First-principles data

DFT-LDA run on Ge2 Si5 Sn7 [R3m, #160] finished: density of states within about 0.4 eV of the Fermi level = 0.098 states/eV per atom
DFT (PBEsol) run on C [C2/m], -1% uniaxial strain along [100] finished: mean electron mass = 0.44 electron masses [lab value: unstrained C (diamond, Fd-3m): electron mass = 0.386 m_e (single crystal, conductivity, time-resolved cyclotron resonance)]
SevenNet-l3i5 (machine-learned potential) run on Bi1 Li1 [P4/mmm, #123] finished: volume = 24.2 Å³ per atom
rVV10 run on In1 Se1 [C2/m, #12], biaxial ε_∥ = -1.5%, (100) plane (remark: doubtful: it relaxed to a cell whose proportions differ from the given one's by over 8%) finished: hole mass (harmonic mean over directions) = 0.243 m_e, energy relative to the unstrained cell = 2.091 meV/atom, mean in-plane stress, positive in tension = -0.822 GPa [lab value: unstrained In1 Se1 (γ, R3m): hole mass = 0.17 m_e (along c, photoluminescence)]
SevenNet-0+D3(BJ) (machine-learned potential) run on O3 Sr2 Zn1 [P-3m1, #164], constrained to the Ca2ZnO3 lattice finished: elastic constant C44 = 92.26 GPa, Poisson's ratio (Hill average) = 0.414, longitudinal speed of sound in a polycrystal = 6.497 km/s, transverse speed of sound in a polycrystal = 2.486 km/s, elastic Debye temperature = 363.8 K
HSE12s run on As4 Be2 Pb1 Sn1 [I-4, #82] finished: calculated smallest direct gap = 0.857 eV
MS1 run on Cd2 Cu4 Ge1 S8 Si1 [Amm2, #38] finished: hole mass (harmonic mean over directions) = 0.519 m_e
RPA@r2SCAN run on Nb2Co3Mo [R-3m] finished: energy of formation = -0.06 eV per atom